Simulation summary

compound	space group	case	method	remark	result
the aqueous equilibrium [Zn(C3H4N2)(H2O)5]²⁺ + C3H4N2 ⇌ [Zn(C3H4N2)2(H2O)4]²⁺ + H2O	-	ligand, in any protonation state: imidazole	PBE0-D3(BJ)/SMD//B3LYP-D4 with no outer waters	the same calculation in ωB97M-V/SMD missed its lab check; the method's mean absolute error on like measurements is 8.8 log units	log10 K_assoc at T = 25 °C 3.3
CC(C)O* on Mo(321)	-	-	rev-vdW-DF2	this method missed its lab check	ΔE_form with CH4, H2O and H2 gases as the energy reference 2.72 eV
low-density a-InGaZnO4 model with ρ = 5.53 g·cm⁻³	-	O atom (bonded to 2 In and 1 Zn; 3.23 Å from the defect) at an O vacancy holding one H (charge +1; as H on metal; the missing O was bonded to 3 In and 1 Ga; nearest metals Ga at 1.9 Å, In at 2.5 Å, In at 2.5 Å, In at 2.6 Å and Ga at 3.3 Å)	r²SCAN	not checked against measurements; a learned potential made the glass; without the cell's charged background, about 0.2 eV higher per unit of positive charge; with the core hole its sign may differ	initial-state chemical shift of the O 1s binding energy from its mean in the defect-free film -0.40 eV; initial-state ΔBE(O 1s) vs. the same atom without the defect -0.03 eV
amorphous HfO2 with 6.7 OH/nm²	-	reaction C4H10N* + H2O → BuNH2 + OH* at a full inhibitor layer of butylamine (bound by BuNH2 + OH* → C4H10N* + H2O; 4.2 per nm²), 1.19 nm² cell	r2SCAN+rVV10	this method missed its lab check on layers' densities and losses; a higher saddle may lie on the way; a lower path may exist; an unconfirmed saddle; one patch of a glass that a learned potential made	activation energy from the adsorbed state 0.97 eV; apparent barrier (transition state vs. separated reactants) 0.10 eV
the gas-phase dissociative ionization e⁻ + Ru(CO)4(CNMe) → Ru(CO)3(CNMe) + CO⁺ + 2 e⁻	-	CNMe: methyl isocyanide	r2SCAN-D4//ωB97X-D3(BJ)	not checked against measurements	thermochemical reaction threshold ΔE(0 K) 15.33 eV
dried amorphous SiO2, with strained, exposed Si and 1.4 free OH per nm²	-	reaction O-H* + SnCl4 → O-SnCl3* + HCl, 1.45 nm² cell	optB88-vdW//r2SCAN+rVV10	not checked against measurements; one patch of a glass that a learned potential made; the slab has a lower form	final-state energy with products adsorbed, relative to reactants at infinite separation -0.30 eV; E(separated products) − E(separated reactants) 0.04 eV; reaction energy for desorption of the gaseous product 0.35 eV
hydroxylated rutile SnO2(110), with 4.7 terminal OH and 4.7 bridging OH per nm²	-	C atom (in C3H9Si; bonded to 3 H and Si; one of 3 alike) of the adsorbed product of the step O-H* + SiMe3(NMe2) → O-SiMe3* + HNMe2, coverage 0.78 per nm²	r2SCAN+rVV10	the product may have lower forms	C–H bond length 1.09 angstrom; C–Si bond length 1.87 angstrom; height above the topmost non-hydrogen atom of the adsorbate-free surface 2.4 angstrom
CuBe2	Fd-3m	-	PBEsol	not checked against measurements	areal ballistic conductance for transport normal to the (001) plane 0.576 ×10¹⁵ S/m²; areal ballistic conductance for transport normal to the (110) plane 0.562 ×10¹⁵ S/m²; areal ballistic conductance for transport normal to the (111) plane 0.554 ×10¹⁵ S/m²; ballistic conductance per area, mean over all planes 0.565 ×10¹⁵ S/m²
gaseous SiF(NMe2)⁺	-	doublet, cation of: (dimethylamido)fluorosilicon	ωB97X-D3(BJ)	-	E_ZPE 2.361 eV
splitting of chemisorbed Ti(CH3) into adsorbed Ti(CH2) and a hydrogen adatom on Si-terminated C54-type TiSi2(111)	-	-	RPBE//rev-vdW-DF2	the barrier may be too low, as DFT didn't follow the whole path	transition-state energy relative to the adsorbed reactant 1.35 eV
ScPdGe	P-62m	r2SCAN structure	HSE06 + Boltzmann transport with a constant mean free path	the same calculation in r2SCAN missed its lab check	apparent carrier concentration from the magnitude of the mean Hall coefficient at 295 K 11.1 ×10²² cm⁻³; Hall mobility at 295 K normalized to a 1 nm mean free path 0.392 cm²/(V s)
gaseous SnMe3(OAc)	-	name: (acetato)trimethyltin	r2SCAN-D4//ωB97X-D3(BJ)	not checked against measurements; the ion is at best metastable	adiabatic EA with rearrangement of the anion 0.08 eV; E(neutral) − E(anion) at the rearranged anion geometry 1.82 eV
Si(100)-p(2×2) (clean, buckled dimers)	-	Si atom (in C3H9Si; bonded to 3 C, and to Si of the surface) of reacted SiMe3(OH) (split into C3H9Si (on Si) and OH (on Si)), coverage 0.85 per nm²	r2SCAN+rVV10	other products may be lower	d_min(Si–C) 1.87 angstrom; longest Si–C bond length 1.88 angstrom; d(Si_ads–Si_surf) 2.35 angstrom; height above the topmost non-hydrogen atom of the adsorbate-free surface 2.0 angstrom
3C polytype of SiC (F-43m) in which gallium substitutes for 1.56% of the silicon atoms (7.6×10²⁰ dopants per cm³)	-	periodic array of neutral dopants, at the undoped r2SCAN lattice, no spin-orbit coupling	LAK on r2SCAN geometries	not checked against measurements	valence band maximum relative to the Fermi level in the undoped crystal with the same hole density and a uniform neutralising background 0.099 eV
non-crystalline Ga-Zn oxide of metal composition Ga:Zn = 1:5	-	O atom (bonded to 3 Zn; 3.08 Å from the defect) at interstitial H (charge -1; as H on metal; nearest metals Zn at 1.6 Å, Zn at 1.8 Å, Zn at 1.9 Å, Zn at 3.3 Å and Zn at 3.4 Å)	r²SCAN	such values missed their lab check; a learned potential made the glass; usually not the lowest form at this charge	¹⁷O quadrupole coupling constant (C_Q) 4.57 MHz; quadrupolar asymmetry parameter ηQ 0.81
hydrogenated silicon nitride glass (SiN:H, H atomic fraction 20%) represented by Si44N62H26	-	reaction Si-H + H2S → Si-SH + H2 of one molecule with one Si-H bond, at one 1.47 Å bond picked for a low transition state, with the attacked Si bonded to 1 H and 3 N, and the leaving H to 1 Si	rev-vdW-DF2 on r2SCAN+rVV10 geometries	the same calculation in r2SCAN+rVV10 missed its lab check on reaction energies; the glass is a bond-switching model	energy of reaction (referenced to the free gas and pristine glass, with the byproduct desorbed to the gas phase, negative when favorable) 0.06 eV
hydrogen adatom on the clean AlN (10-10) surface	-	coverage 1.08 per nm²	r2SCAN+rVV10	-	minimum H-N distance between adsorbate H and surface N 1.02 angstrom
dissociative attachment process e + SbO(OH)2 → O⁻ + Sb(OH)2 in the gas phase	-	-	PBE0-D3(BJ)//ωB97X-D3(BJ)	not checked against measurements	thermochemical reaction threshold ΔE(0 K) 1.85 eV
CH3C(CH2)C(CH3)CHO* on Ru(10-15)	-	-	optB88-vdW//rev-vdW-DF2	the same calculation in rev-vdW-DF2 missed its lab check	ΔE_form with CH4, H2O and H2 gases as the energy reference 2.94 eV
an isolated pair of neutral Cu and Nb atoms	-	lowest electronic state found, classical scattering by the repulsive part of the potential, by centre-of-mass energy	scalar-relativistic r2SCAN	not checked against measurements	momentum transfer cross-section σmt at a collision energy of 100 eV 3.84 Å²; momentum transfer cross-section σmt at a collision energy of 300 eV 2.43 Å²; momentum transfer cross-section σmt at a collision energy of 1000 eV 1.38 Å²; momentum transfer cross-section σmt at a collision energy of 3000 eV 0.742 Å²
the gas-phase dissociative electron attachment e⁻ + GaMe2(iPr) → GaMe2 + iPr⁻	-	-	ωB97M-V//ωB97X-D3(BJ)	not checked against measurements	thermochemical reaction threshold ΔE(0 K) 3.10 eV
H-covered In0.5Ga0.5P(001)-2×2	-	band of the symmetric P-H stretch of PH2 bonded to P (one mode per cell) at the reacting site after the step PH3(g) + H* → PH2* + H2(g) (at a surface P atom; with one H on each dimer), 1.3 nm² cell	PBEsol	not checked against measurements; the product may have lower forms; rough, from few k-points	in-plane infrared intensity Ix + Iy per cell 4.4 km/mol
reaction Mo((CH3)3CN)2* → Mo((CH3)3CN)* + (CH3)3CN* on Si-terminated hexagonal MoSi2(10-11)	-	-	optB88-vdW//rev-vdW-DF2	the same calculation in rev-vdW-DF2 missed its lab check	transition-state energy relative to the adsorbed reactant 0.62 eV
SiMe3(OEt) adsorbed on bare β-Mo2N(001)	-	coverage 0.69 per nm², intact	r2SCAN+rVV10	the surface is metastable, as it has a lower form	surface deformation energy 0.11 eV; distortion energy of the adsorbate, E_dist,ads 0.18 eV; interaction term of the adsorption energy, with adsorbate and surface in their deformed geometries -1.64 eV; nonlocal dispersion component of E_ads -0.66 eV
clean Si(001)-2×1 at an in-plane strain of −1.5%	-	neutral Ga atom on Si's site, 2.29 nm² cell	HSE06-D3(BJ)//r2SCAN+rVV10	r2SCAN+rVV10 missed its lab check; its electronic state is in doubt; may include the trapping of the dopant's carrier	ΔE_seg (L9 → L1, surface layer), <0 favourable -1.36 eV; segregation energy from layer 9 to layer 2, negative if favorable -0.69 eV; segregation energy from layer 9 to layer 3 (between dimer rows), negative if favorable -0.52 eV; ΔE(9→3) under a dimer row, negative when favorable -0.70 eV; ΔE(9→6), negative when favorable -0.04 eV
scandium-doped wurtzite AlN (50% of cation sites)	-	(0001) film at 0% biaxial strain, one quasi-random Al24Sc24N48 cell, single domain	r2SCAN+rVV10	-	frozen-ion piezoelectric stress coefficient e33 -0.36 C/m2; internal-relaxation part of the piezoelectric stress coefficient e33 4.31 C/m2; clamped-ion elastic constant C33 317 GPa
gas-phase dissociative ionization e⁻ + 4-CF3C6H4NH2 → C7H4F3 (SMILES FC(F)(F)c1cc[c]cc1) + NH2⁺ + 2 e⁻	-	parent molecule: 4-(trifluoromethyl)aniline	ωB97M-V//ωB97X-D3(BJ)	-	thermochemical reaction threshold ΔE(0 K) 15.70 eV
fluorine–yttrium neutral-atom pair in isolation	-	lowest electronic state found, spin-unrestricted	scalar-relativistic MP2	unlike r2SCAN's	excess of α over β electrons at an interatomic distance of 0.3 Å 2; excess of α over β electrons at an interatomic distance of 0.35 Å 2; excess of α over β electrons at an interatomic distance of 0.4 Å 2; excess of α over β electrons at an interatomic distance of 0.45 Å 2; excess of α over β electrons at an interatomic distance of 0.5 Å 2; excess of α over β electrons at an interatomic distance of 0.6 Å 2
gaseous WSF2	-	name: difluorosulfidotungsten	ωB97M-V//ωB97X-D3(BJ)	-	weight of W-centered 5d orbitals in the relaxed anion's excess-electron orbital 62 %; weight of W-centered 6s orbitals in the relaxed anion's excess-electron orbital 36 %; RMS radius of the excess-electron orbital in the relaxed anion 1.6 angstrom
(2×1)-reconstructed Ge(100) surface with each dimer capped by one OH and one H and all OH on the same side of the row	-	band of the O-H stretch of hydrogen-bonded OH bonded to Ge (one mode per cell) at the reacting site after the step O-H* + Hf(NMe2)4 → O-Hf(NMe2)3* + HNMe2, 1.3 nm² cell	PBEsol	the product may have lower forms	harmonic normal-mode frequency 2980 cm-1
m-Hf0.5Zr0.5O2 (-111) slab in vacuum (P21/c, 5 cation layers)	-	Hf and Zr in alternate planes, with 1 NH3 taken up on each face per 44 Å² cell	r2SCAN+rVV10	not checked against measurements	layer-averaged cation Bader charge (cation layer 1 from the surface, mean of top and bottom) 2.63 e; layer-averaged cation Bader charge (cation layer 2 from the surface, mean of top and bottom) 2.67 e; layer-averaged cation Bader charge (cation layer 3 from the surface, mean of top and bottom) 2.67 e
bare β-Si3N4(0001)	-	Al atom (bonded to 2 C and Cl, and to N of the surface) of intact adsorbed AlMe2Cl, coverage 0.67 per nm²	r2SCAN ΔSCF on r2SCAN+rVV10 geometries	not checked against measurements; the surface is metastable, as it has a lower form; at best metastable, as a reacted form is lower	Al 2p3/2 CLS (reference: Al bonded to 2 C and Cl in AlMe2Cl gas) 0.59 eV; initial-state part of the Al 2p3/2 shift (relative to Al bonded to 2 C and Cl in gaseous AlMe2Cl) 2.03 eV; final-state (screening) part of the Al 2p3/2 shift (relative to Al bonded to 2 C and Cl in gaseous AlMe2Cl) -1.44 eV